HSE06 predicts that ordered CdSe0.5S0.5 (space group #65) (remark: doubtful: it includes the strain energy of another functional's geometry) has an energy relative to the composition-weighted average of CdS and CdSe in their P42/mnm forms of 3.112 meV/atom.